| compound | case | theory | remark | electronic energy change of the reaction, ΔE [eV] | ΔG_rxn (200 °C, each gas at 1 bar) [eV] | ΔG_rxn (300 °C, each gas at 1 bar) [eV] | ΔG_rxn (400 °C, each gas at 1 bar) [eV] |
|---|---|---|---|---|---|---|---|
| reaction Ru(EtCp)(dmpd)(g) + 38/3 O3(g) → Ru(s) + 14 CO2(g) + 10 H2O(g) | dmpd: 2,4-dimethylpentadienyl | rev-vdW-DF2 | this method missed its lab check, putting depositions too far uphill | -95.15 | -101.58 | -103.03 | -104.45 |